Crystal, Case, Theory, Remark, Log10 of the forward rate constant in s⁻¹ (200 °C), Log10 of the forward rate constant in s⁻¹ (300 °C), Log10 of the forward rate constant in s⁻¹ (400 °C)
the reaction SiH3N(CH3)2* → N(CH3)2* + SiH3* on Co/Si-terminated CoSi(100) precovered with 3.2 Me-amd per nm², "1.56 nm² cell, Me-amd: N,N'-dimethylacetamidinate", harmonic transition-state theory on RPBE//rev-vdW-DF2, "it may split as it lands; the layer has a lower arrangement that the search missed; only an estimate, as no saddle converged; may be too fast, as any rise to the separated fragments isn't counted; the reactant is unbound in this method, so this means little", -0.1, 2.3, 4.0